First-principles data

compound; case; functional; remark; result
chlorinated m-HfO2(-111) (2.3 terminal Cl/nm², 6.9 bridging Cl/nm²); MoF6 adsorbed, 1.31 nm² cell; transition-state theory on ωB97M-V//r2SCAN+rVV10; "not checked against measurements; includes the strain of a crowded layer"; 150 °C rate constant for desorption as the intact molecule, as log10(k/s⁻¹) 12.6
amorphous SiO2 with 4.1 OH per nm²; "H2 adsorbed on a full inhibitor layer of dichlorodimethylsilane (bound by SiMe2Cl2 + H* → SiC2H6Cl* + HCl; 2.8 per nm²), 1.45 nm² cell"; transition-state theory on rev-vdW-DF2//r2SCAN+rVV10; "r2SCAN+rVV10 missed its lab check on layers' densities and losses; one patch of a glass that a learned potential made; the slab has a lower form"; "150 °C rate constant for desorption as the intact molecule, as log10(k/s⁻¹) 12.8; 250 °C rate constant for desorption as the intact molecule, as log10(k/s⁻¹) 12.8; 350 °C rate constant for desorption as the intact molecule, as log10(k/s⁻¹) 12.8; 450 °C rate constant for desorption as the intact molecule, as log10(k/s⁻¹) 12.7"
clean TiN(100) surface; "diethylzinc adsorbed on a full inhibitor layer of butanethiol (bound by BuSH → C4H9S* + ½ H2; 5.6 per nm²), less one molecule per cell,, 1.78 nm² cell"; transition-state theory on optB88-vdW//r2SCAN+rVV10; "not checked against measurements; the reference layer relaxed to a lower form; with estimated vibrations"; "150 °C rate constant for desorption as the intact molecule, as log10(k/s⁻¹) 10.7; 250 °C rate constant for desorption as the intact molecule, as log10(k/s⁻¹) 11.9; 350 °C rate constant for desorption as the intact molecule, as log10(k/s⁻¹) 12.7"
Si-OH/Ge-H-terminated Si0.5Ge0.5(100), every dimer having OH on its Si and H on its Ge, on alternate sides of the row; "tricarbonyl(trimethylenemethane)ruthenium adsorbed on a full inhibitor layer of (dimethylamino)trimethylsilane (bound by SiMe3(NMe2) + H* → SiC3H9* + C2H7N; 3.3 per nm²), less one molecule per cell,, 1.22 nm² cell"; transition-state theory on r2SCAN+rVV10; "not checked against measurements; one random arrangement of the alloy; with estimated vibrations"; 150 °C rate constant for desorption as the intact molecule, as log10(k/s⁻¹) 12.1